DFT-r2SCAN run on Al2BAs3(010) surface (Imm2, orthorhombic), slab thickness = 11.4 Å finished: surface energy γ = 1.08 J/m2
DFT (LDA) run on RhIrSrO6 (P312, trigonal) finished: D(E) averaged from about 0.4 eV below to about 0.4 eV above EF = 0.812 states/eV per atom, highest spin magnetic moment among all atomic sites = 0.000 Bohr magnetons
DFT-PBEsol run on Cu2Ge(001) surface (P4/nmm, tetragonal), slab thickness = 11.9 Å (remark: doubtful) finished: D(E) averaged from about 0.2 eV below to about 0.2 eV above EF = 0.394 states/eV per atom
DFT-PBEsol run on TiSi2 (C2/c, monoclinic), Be substitutional on Si (Be_Si) (12-fold site), 1-in-20 replacement finished: energy of substitution = 0.16 eV
DFT (LDA) run on Al3Cu2Ti (Pm, monoclinic), neutral vacancy on the Cu sublattice (V_Cu) (11-fold site), calculated in a cell of 24 atoms finished: D(E) averaged from about 0.4 eV below to about 0.4 eV above EF = 0.469 states/eV per atom
DFT-HSE06 run on Ga7As3Sb4 (Cm, monoclinic), Pb substitutional on Ga (Pb_Ga) (site 5 of 7), 1-in-21 replacement finished: calculated gap between the highest occupied and lowest unoccupied levels = 0.000 eV
MACE-MPA-0 (machine-learned potential) run on RuNb2Ta2 (I4/mmm, tetragonal), Sc substitutional on Ta (Sc_Ta), 1-in-10 replacement finished: energy of substitution = 0.12 eV
DFT-r2SCAN run on CaMg2PBi (P3m1, trigonal) finished: length of lattice vector a = 4.487 angstrom, length of lattice vector c = 7.343 angstrom